DFT (r2SCAN) predicts that the (010) surface of Sr3Zn4Ge4 (Immm) has a WF of 3.67 eV.
DFT (r2SCAN) gives the (10-12) surface of Ti3C2P (P63/mmc) a WF of 3.46 eV.
DFT (r2SCAN) gives the (131) surface of Ti3AsN (Cmcm) a WF of 3.80 eV.
DFT (r2SCAN) predicts that a (1 0 0)-oriented NiZr2P surface (No. 11) (no spin) has a WF of 4.06 eV.